Calculated properties

transition-state theory on optB88-vdW//r2SCAN+rVV10 gives MoO2Cl2 adsorbed on a full inhibitor layer of butyltrihydroxysilane (bound by Si(nBu)(OH)3 + NH2* → SiC4H11O3* + NH3; 3.4 per nm²), less one molecule per cell, on amorphous Si3N4 with 4.3 NH2 and 4.3 NH per nm² (1.16 nm² cell) (remark: not checked against measurements; one patch of a glass that a learned potential made; the reference layer relaxed to a lower form; the slab has a lower form; with estimated vibrations) an Arrhenius E_a for molecular desorption at 400 °C of 1.31 eV, a log10 k_des (k_des in s⁻¹) for desorption of the intact molecule at 250 °C of 5.4, a log10 k_des (k_des in s⁻¹) for desorption of the intact molecule at 400 °C of 8.3 and a log10 k_des (k_des in s⁻¹) for desorption of the intact molecule at 550 °C of 10.1.
transition-state theory on rev-vdW-DF2//r2SCAN+rVV10 predicts that bis(tert-butylimido)bis(dimethylamido)molybdenum adsorbed on a full inhibitor layer of acetylacetone (enol) (bound by Hacac + OH* → C5H7O2* + H2O; 3.6 per nm²), less one molecule per cell, on amorphous Al2O3 surface bearing 7.2 OH groups per nm² (lateral cell area: 1.11 nm²) (remark: not checked against measurements; crowded by its periodic images; one patch of a glass that a learned potential made; the slab has a lower form; with estimated vibrations) has an Arrhenius E_a for molecular desorption at 250 °C of 0.81 eV, a log10 k_des (k_des in s⁻¹) for desorption of the intact molecule at 150 °C of 10.0 and a log10 k_des (k_des in s⁻¹) for desorption of the intact molecule at 250 °C of 11.9.
transition-state theory on optB88-vdW//r2SCAN+rVV10 predicts that NH3 adsorbed on a full inhibitor layer of bis(dimethylamino)dimethylsilane (bound by SiMe2(NMe2)2 + H* → SiC4H12N* + C2H7N; 0.7 per nm²) on methylated amorphous SiO2 (a model of SiOCH), with 2.8 Si-CH3 and 1.4 OH per nm² (1.45 nm² cell) (remark: r2SCAN+rVV10 missed its lab check on layers' densities and losses; one patch of a glass that a learned potential made; the slab may have a lower form) has an Arrhenius E_a for molecular desorption at 250 °C of 0.30 eV, a log10 k_des (k_des in s⁻¹) for desorption of the intact molecule at 150 °C of 10.4, a log10 k_des (k_des in s⁻¹) for desorption of the intact molecule at 250 °C of 11.1, a log10 k_des (k_des in s⁻¹) for desorption of the intact molecule at 350 °C of 11.6 and a log10 k_des (k_des in s⁻¹) for desorption of the intact molecule at 450 °C of 11.9.
transition-state theory on r2SCAN+rVV10 gives tetrakis(dimethylamido)hafnium adsorbed on a full inhibitor layer of bis(dimethylamino)dimethylsilane (bound by SiMe2(NMe2)2 → SiC4H12N* + C2H6N*; 1.3 per nm²) on W (110), bare (lateral cell area: 1.48 nm²) (remark: not checked against measurements; with estimated vibrations) an Arrhenius E_a for molecular desorption at 250 °C of 0.66 eV, a log10 of the prefactor of molecular desorption in s⁻¹ at 250 °C of 19.1, a log10 k_des (k_des in s⁻¹) for desorption of the intact molecule at 150 °C of 11.2 and a log10 k_des (k_des in s⁻¹) for desorption of the intact molecule at 250 °C of 12.7.
transition-state theory on optB88-vdW//r2SCAN+rVV10 predicts that (2,4-dimethylpentadienyl)(ethylcyclopentadienyl)ruthenium adsorbed on a full inhibitor layer of bis(dimethylamino)dimethylsilane (bound by SiMe2(NMe2)2 → SiC6H17N2* + ½ H2; 1.9 per nm²) on bare Ru(0001) (1.57 nm² cell) (remark: not checked against measurements; with estimated vibrations) has an Arrhenius E_a for molecular desorption at 250 °C of 0.84 eV, a log10 k_des (k_des in s⁻¹) for desorption of the intact molecule at 150 °C of 8.9, a log10 k_des (k_des in s⁻¹) for desorption of the intact molecule at 250 °C of 10.8 and a log10 k_des (k_des in s⁻¹) for desorption of the intact molecule at 350 °C of 12.1.